compound & symmetry & theory & result \\
\hline
BaMgPdGa & R3m, no. 160 & r2SCAN & d$_{NN}$(Pd–Ga) 2.61 Å; d$_{NN}$(Mg–Pd) 2.70 Å; d$_{NN}$(Ba–Mg) 3.39 Å \\
Hf$_{4}$CoSi & I422, no. 97 & r2SCAN & d$_{NN}$(Co–Si) 2.67 Å; d$_{NN}$(Hf–Co) 2.75 Å \\
ordered Sr$_{0.5}$Ca$_{0.5}$Ag$_{3}$ & Pmm2, no. 25 & r2SCAN & Ag–Ag nearest-neighbor distance 2.77 Å; d$_{NN}$(Ca–Ag) 3.22 Å; d$_{NN}$(Sr–Ag) 3.28 Å \\
ZrPdPtAu & I$\bar{4}$m2, no. 119 & r2SCAN & d$_{NN}$(Pd–Au) 2.87 Å; d$_{NN}$(Zr–Pd) 2.87 Å; d$_{NN}$(Zr–Pt) 2.87 Å \\
U$_{2}$PS & R$\bar{3}$m, no. 166 & r2SCAN & d$_{NN}$(U–P) 2.82 Å; d$_{NN}$(U–S) 2.83 Å \\
CaBi$_{3}$Ru$_{4}$O$_{14}$ & C2, no. 5 & r2SCAN & d$_{NN}$(Ru–O) 1.96 Å; d$_{NN}$(Ca–O) 2.19 Å; d$_{NN}$(Bi–O) 2.23 Å \\
CuAu$_{3}$Zn$_{6}$ & P2$_{1}$/m, no. 11 & r2SCAN & d$_{NN}$(Cu–Zn) 2.57 Å; Zn–Zn nearest-neighbor distance 2.59 Å; d$_{NN}$(Au–Zn) 2.65 Å \\
Na$_{10}$O$_{3}$Cl$_{4}$ & I4/mmm, no. 139 & r2SCAN & d$_{NN}$(Na–O) 2.22 Å; d$_{NN}$(Na–Cl) 2.72 Å \\
Cu$_{2}$AgZn$_{8}$ & C2/m, no. 12 & r2SCAN & d$_{NN}$(Cu–Zn) 2.57 Å; Zn–Zn nearest-neighbor distance 2.60 Å; d$_{NN}$(Ag–Zn) 2.74 Å \\
SrLa3Bi4 & P2/c & r²SCAN+rVV10 & d$_{NN}$(La–Bi) 3.27 Å; d$_{NN}$(Sr–Bi) 3.37 Å \\
VPd2Au & P4/mmm & r2SCAN & d$_{NN}$(V–Pd) 2.68 Å; Au–Au nearest-neighbor distance 2.79 Å \\
C9H13Cl2N3O4PtS & P-1 & r²SCAN+rVV10 & d$_{NN}$(H–O) 0.98 Å; d$_{NN}$(N–H) 1.01 Å; d$_{NN}$(H–C) 1.08 Å; d$_{NN}$(N–O) 1.22 Å; d$_{NN}$(N–C) 1.31 Å; C–C nearest-neighbor distance 1.38 Å \\
K$_{2}$ScSi$_{4}$O$_{10}$F & I4/m, no. 87 & r2SCAN & d$_{NN}$(Si–O) 1.58 Å; d$_{NN}$(Sc–F) 2.00 Å; d$_{NN}$(K–O) 2.80 Å \\
SrPt$_{2}$GaAl & I$\bar{4}$m2, no. 119 & r2SCAN & d$_{NN}$(Pt–Al) 2.53 Å; d$_{NN}$(Pt–Ga) 2.53 Å; d$_{NN}$(Sr–Pt) 3.30 Å \\
C$_{14}$H$_{12}$F$_{2}$MnO$_{6}$ & P2$_{1}$/c, no. 14 & r²SCAN+rVV10 & d$_{NN}$(H–O) 0.98 Å; d$_{NN}$(H–C) 1.08 Å; d$_{NN}$(C–O) 1.26 Å; d$_{NN}$(C–F) 1.35 Å; C–C nearest-neighbor distance 1.38 Å; d$_{NN}$(Mn–O) 2.13 Å \\
ZnInSn & P$\bar{1}$, no. 2 & r2SCAN & Zn–Zn nearest-neighbor distance 2.61 Å; d$_{NN}$(Zn–Sn) 2.81 Å; d$_{NN}$(Zn–In) 2.90 Å \\